Calculated properties

At the DD-RSH-CAM level, Rh on Ca's site in CaF2 (Fm-3m) shows a nearest-neighbour Rh–F distance, charge state -1 of 2.45 Å, a Rh dopant offset from the lattice site at q = -1 of 0.00 Å, a nearest-neighbour Rh–F distance, charge state -2 of 2.28 Å, a Rh dopant offset from the lattice site at q = -2 of 1.24 Å, a nearest-neighbour Rh–F distance, charge state -3 of 2.05 Å and a Rh dopant offset from the lattice site at q = -3 of 1.26 Å.